Calculations on frankdicksonite (BaF$_{2}$) (+3% strain along [110], no Poisson relaxation) with MS2 yield an electron effective mass of 0.50 electron masses. Calculations on rock-salt CsF (space group Fm-3m) (at 2 GPa) with r²SCAN yield an electron effective mass of 0.57 electron masses.